First-principles data

1. RhZn15 (space group P312), neutral boron interstitial defect (B_i), supercell of 48 atoms, under rhodium-rich conditions: DFT-PBEsol (remark: doubtful) ΔEf 2.1 eV
2. HfSnS2Te2 (space group P3m1), neutral sulfur vacancy (V_S) (site 1 of 4), vs. pure elements, 36 atoms/cell: optB88-vdW (remark: doubtful: it includes the strain energy of another functional's geometry) ΔEf 4.0 eV
3. Ta2Nb5Rh (space group I4/mmm), neutral rhodium vacancy (V_Rh), vs. pure elements, 32 atoms/cell: PET-OMat-S (machine-learned potential) ΔEf 3.9 eV
4. Nb5Fe4Si4 (space group I4/m), neutral antisite niobium on the silicon sublattice (Nb_Si), vs. pure elements, 26 atoms/cell: hybrid DFT (HSE06) (remark: doubtful: it includes the strain energy of another functional's geometry) ΔEf 4.4 eV
5. Hf3Rh4In (space group R-3m), neutral hafnium vacancy (V_Hf) (14-fold site), vs. pure elements, 32 atoms/cell: DFT (r2SCAN) ΔEf 2.5 eV
6. TiNbPdZn (space group P4mm), neutral antisite zinc on the niobium sublattice (Zn_Nb), vs. pure elements, 32 atoms/cell: DFT (r2SCAN) ΔEf 0.0 eV
7. In7P6Sb (space group P1), neutral phosphorus vacancy (V_P) (site 6 of 6), vs. pure elements, 28 atoms/cell: DFT (r2SCAN) ΔEf 2.9 eV
8. Zr4PtGa3 (space group Pmm2), neutral Ga-on-Pt antisite, 32-atom cell, from the pure elements: hybrid DFT (HSE06) (remark: doubtful: it includes the strain energy of another functional's geometry) ΔEf 1.0 eV